Task: estimate the r2SCAN result for LiYCo2Ni2 [Imm2].
Answer: maximum local magnetic moment 1.75 μB, saturation magnetic polarisation Js 0.51 T, absolute DOS spin polarization at EF 53 % and energy change from FM to the most stable non-FM ordering 40 meV per magnetic atom

Task: estimate the r2SCAN result for SrAc2P2 [P4/nmm].
Answer: maximum local magnetic moment 0.02 μB, saturation magnetic polarisation Js 0.02 T, absolute DOS spin polarization at EF 10 % and energy change from FM to the most stable non-FM ordering 43.9 meV per magnetic atom

Q: What does r2SCAN give for BaPdRuO5 [Cmcm]?
A: The maximum local magnetic moment is 0.91 μB, the saturation magnetic polarisation Js is 0.00 T, the absolute DOS spin polarization at EF is 0.0 % and the energy change from FM to the most stable non-FM ordering is -74.8 meV per magnetic atom.

Q: What does r2SCAN give for TiMo2Al [Fm-3m]?
A: The maximum local magnetic moment is 0.26 μB, the saturation magnetic polarisation Js is 0.18 T, the absolute DOS spin polarization at EF is 12 % and the energy change from FM to the most stable non-FM ordering is 1 meV per magnetic atom.

Q: What does r2SCAN+U give for CoAlCrO4 [Imma]?
A: The maximum local magnetic moment is 2.49 μB, the saturation magnetic polarisation Js is 0.00 T and the energy change from FM to the most stable non-FM ordering is -37 meV per magnetic atom.

Q: What does r2SCAN give for Na4MnOF4 [P4/nmm]?
A: The maximum local magnetic moment is 4.14 μB, the saturation magnetic polarisation Js is 0.00 T and the energy change from FM to the most stable non-FM ordering is -69 meV per magnetic atom.

Q: What does r2SCAN+rVV10 give for trirutile Ta2VO6?
A: The maximum local magnetic moment is 2.04 μB.

Task: estimate the r2SCAN result for ScCrF5 [C2/c] (remark: the magnetic order is undecided).
Answer: maximum local magnetic moment 3.02 μB, saturation magnetic polarisation Js 0.45 T and energy change from FM to the most stable non-FM ordering 0.0 meV per magnetic atom